Calculated properties

rVV10 predicts that lanthanum sulfobromide (LaSBr) (Pmmn, No. 59) (same cell size and shape as DySBr) (remark: without LO-TO splitting) has an ω_max(Γ) of 296 cm^-1.
vdW-DF3-opt2 gives NaLa₂CsTe₄ (P2/m, No. 10) (remark: without LO-TO splitting) an ω_max(Γ) of 149 cm^-1.
PET-OMAD-S (machine-learned potential) gives W₃Ti (Pm3̄n, No. 223) (remark: without LO-TO splitting) an ω_max(Γ) of 298 cm^-1.
SOGGA predicts that ZrPtGa (P6₃/mmc, No. 194) (remark: without LO-TO splitting) has an ω_max(Γ) of 265 cm^-1.
GGA-PBEsol gives CoIrAg (I4mm, No. 107) (same cell size and shape as CoNiAg) (remark: without LO-TO splitting) an ω_max(Γ) of 303 cm^-1.
r²SCAN gives Mg2NiCu (Fm-3m) (remark: without LO-TO splitting) an ω_max(Γ) of 310 cm^-1.
GGA-PBEsol gives ordered CaAs₀.₂₅P₂.₇₅ (P1, No. 1) (remark: without LO-TO splitting) an ω_max(Γ) of 454 cm^-1.
MACE-MPA-0 (machine-learned potential) predicts that ordered Ta₁.₅Nb₁.₅Pt (Pmm2, No. 25) (remark: without LO-TO splitting) has an ω_max(Γ) of 178 cm^-1.
GGA-PBEsol gives silver tantalate (AgTaO₃) (C2/m, No. 12) ((010)-plane biaxial strain: +1.6%, cell clamped out of plane) (remark: without LO-TO splitting) an ω_max(Γ) of 893 cm^-1.
r²SCAN predicts that RaCaSe2 (R-3m) (remark: without LO-TO splitting) has an ω_max(Γ) of 199 cm^-1.
GGA-PBEsol predicts that Co₃Ag₂Cu (C2/m, No. 12) (same cell size and shape as Co₃Ag₂Al) (remark: without LO-TO splitting) has an ω_max(Γ) of 249 cm^-1.
HSE gives WRu₂Cu (Pmmm, No. 47) (remark: without LO-TO splitting) an ω_max(Γ) of 247 cm^-1.